Calculated properties

Within ωB97M-V//r2SCAN+rVV10, a neutral Sb atom on As's site in clean GaAs(111)A-2×2 (1.66 nm² cell) (remark: r2SCAN+rVV10 missed its lab check) is found to have a segregation energy from layer 6 to a fourfold site in layer 2, negative if favored of -0.17 eV, an E$_{seg}$(L6→L2, threefold), negative for favourable segregation of -0.13 eV and a segregation energy to the 4th atomic layer from the 6th (negative = energetically favored) of -0.06 eV.
Within rev-vdW-DF2//r2SCAN+rVV10, a neutral Te atom on As's site in bare GaAs(111)A-(2×2) (periodic surface cell, 1.66 nm²) (remark: r2SCAN+rVV10 missed its lab check; may include the trapping of the dopant's carrier) is found to have a segregation energy from layer 6 to a fourfold site in layer 2, negative if favored of -0.18 eV, an E$_{seg}$(L6→L2, threefold), negative for favourable segregation of -0.38 eV and a segregation energy to the 4th atomic layer from the 6th (negative = energetically favored) of -0.15 eV.